MgZn2As2 in P-3m1
functional: r2SCAN+rVV10
density: 5.41 g/cm³
energy above competing phases: -28 meV/atom
cohesive energy: 2.69 eV/atom

Al$_{4}$Pd$_{6}$Sr in No. 187
functional: DFT (r2SCAN)
volume: 16.6 Å³/atom

Au$_{7}$Ba$_{4}$SbF$_{32}$ in No. 1
functional: hybrid DFT (HSE06)
calculated band gap: 3.78 eV

Sc5Zr4N10 in P-1
functional: DFT (r2SCAN)
formation energy: -2.01 eV/atom

GaGeS in No. 164, neutral missing sulfur atom, S-rich regime
functional: r2SCAN+rVV10
formation energy: 3.61 eV

Ru$_{48}$W$_{15}$Y in No. 42
functional: DFT (r2SCAN)
calculated band gap: 0.00 eV

brookite TiO$_{2}$
functional: r2SCAN+rVV10
formation energy: -3.38 eV/atom
measured: formation enthalpy = -941.8 kJ/mol, or -3.254 eV/atom (brookite, 298 K)

Nb$_{3}$Sc$_{2}$Ge$_{3}$ in No. 38
functional: r2SCAN+rVV10
density: 6.83 g/cm³
energy above competing phases: 15 meV/atom
cohesive energy: 5.84 eV/atom
states at Fermi level: 0.44 per eV per atom

Ba3In2O6 in I4/mmm
functional: DFT (r2SCAN)
electronic permittivity by r2SCAN: 4.24

Al$_{2}$Au$_{2}$Th in No. 129
functional: DFT (r2SCAN)
magnetic moment: 0.00 μB/atom

pyrochlore Sc$_{2}$Mn$_{2}$O$_{7}$
functional: DFT (r2SCAN)
largest atomic moment: 2.54 μB
magnetisation: 0.64 T
lead of parallel spins over the best other order: 1 meV per magnetic atom

SnTa$_{3}$ in No. 223, (310) slab
functional: r2SCAN+rVV10
work function: 4.21 eV

Ca2SiS4 in Pnma, (011) surface
functional: DFT (r2SCAN)
surface energy: 0.63 J/m2

PuOsSi in Pnma
functional: DFT (r2SCAN)
volume: 17.8 Å³/atom

Al$_{31}$Li in No. 221, (100) slab
functional: DFT (r2SCAN)
surface energy: 1.06 J/m2

W$_{2}$Rb$_{2}$O$_{7}$ in No. 14
functional: hybrid DFT (HSE06)
calculated least direct gap: 4.59 eV
density: 6.23 g/cm³
energy above competing phases: -7 meV/atom

δ-Y$_{2}$S$_{3}$, (103) slab
functional: DFT (r2SCAN)
surface energy: 0.58 J/m2

Dy$_{3}$NSe$_{3}$ in No. 62
functional: derived from HSE06, and from the study of doping limits (r2SCAN, against HSE06's band edges)
span between the two doping limits: 2.03 eV

ordered TiGe$_{0.25}$Si$_{0.75}$ in No. 11
functional: DFT (r2SCAN)
mean energy of a set of vacancies: 1.99 eV

SnCd$_{2}$GeAs$_{4}$ in No. 82
functional: r2SCAN+rVV10
elongation of the equilibrium shape: 1
flatness of the equilibrium shape: 1.009
share of the equilibrium shape on its main form of face: 32 %
mean surface energy of the equilibrium shape: 0.73 J/m²
formation energy of a 5 nm particle: -0.004 eV per atom
sphericity of the equilibrium shape: 0.96

PrSi in No. 62
functional: DFT (r2SCAN)
density: 5.66 g/cm³
energy above competing phases: -38 meV/atom
states at Fermi level: 0.66 per eV per atom
measured: density = 5.84 g/cm³ (FeB type, X-ray density)

Ru$_{2}$Pr$_{3}$Ge$_{2}$ in No. 57
functional: DFT (r2SCAN)
remark: 4f moments left out
magnetic moment: 0.00 μB/atom

Sr$_{2}$B$_{2}$O$_{5}$ in No. 14
functional: DFT (r2SCAN)
bulk modulus: 78 GPa

La$_{5}$Sb$_{4}$Te in No. 71, (010) slab
functional: DFT (r2SCAN)
surface energy: 0.53 J/m2

Al$_{3}$Pt$_{2}$ in No. 164
functional: r2SCAN+rVV10
bulk modulus: 173 GPa

Sn$_{2}$Ag$_{3}$Ge$_{3}$P$_{6}$ in No. 217
functional: DFT (r2SCAN)
magnetic moment: 0.00 μB/atom

AlVO3 in R-3
functional: r2SCAN+U
free energy of adsorbed OH: -0.19 eV
overpotential of oxygen evolution: 1.59 V
free energy of the step from OH to O: 0.23 eV
distance from 1.6 eV of the free energy of the step from OH to O: 1.37 eV

Li3Rh2Ga3 in R3m
functional: DFT (r2SCAN)
bulk modulus: 105 GPa

GaTi$_{2}$C MAX phase in No. 194, single beryllium impurity atom
functional: DFT (r2SCAN)
heat of solution of Be on C's site: 2.55 eV
heat of solution of Be on C's site at saturation: 2.74 eV
change of volume by one atom of Be on C's site: 6.2 Å³

NbTa$_{2}$C$_{2}$ in No. 166, (01$\bar{1}$8) slab
functional: DFT (r2SCAN)
surface energy: 2.55 J/m2

Pt$_{4}$Ni in No. 87, (121) slab
functional: RPBE
adsorption energy of H by RPBE: -0.38 eV
adsorption energy of S by RPBE: -1.493 eV
adsorption energy of H less that of S by RPBE: 1.11 eV

Hf3SiC2 in P63/mmc, (10-10) surface
functional: the study of adsorption in HSE06+D4 (starting from r2SCAN's structures)
adsorption energy of CO by HSE06+D4: -1.68 eV